DFT results

cubic BAs (F-43m, #216), N-on-As substitution (NAs), q = -1, S = 1/2, N displaced from the lattice site
functional: GGA-PBEsol
remark: from a small supercell, whose images affect the defect strongly
d(N–B) for the 3 closest B neighboring N or its starting site: 1.56 Å
N–B stretching force constant for the 3 nearest B atoms among the neighbors of N and of its initial site: 9.5 eV/Å²
nitrogen–boron separation for the 4th closest B in the combined coordination environment of N and its unrelaxed site: 2.77 Å
N–B stretching force constant for the 4th nearest B among the neighbors of N and of its initial site: -0.3 eV/Å²

Ga vacancy containing 2 extra H near the interface of an amorphous HfO2 film on amorphous InGa3Zn2O8, a-InGa3Zn2O8 side of interface 1, d = 3.0 Å
functional: HSE
remark: one site in one model; shallow levels aren't counted; the passivant doesn't stay bonded at the defect; includes a wider rearrangement of the stack
q(EF = E_VBM), a-InGa3Zn2O8: 2 e
charge state of lowest formation energy at the conduction band minimum of amorphous InGa3Zn2O8: -1 e